Formula & Case & Functional & Remark & Frozen-atom removal energy (to take neutral HfCl3 far away with every atom frozen) [eV] \\
\hline
amorphous HfO2 with 6.7 OH per nm², then modified (added HCl: 5.0 per nm²) & recoil ejection of HfCl3 from the surface, kick along the outward normal to the group HfCl3 as a whole with ligands that it shared with its neighbours, which has 4 Hf-O and 1 Cl-Hf bonds to the surface and whose Hf lies 1.85 Å below the highest atom, 1.19 nm² cell at 0 K & RPBE on r2SCAN geometries & not checked against measurements; a learned potential made the glass & 11.31 \\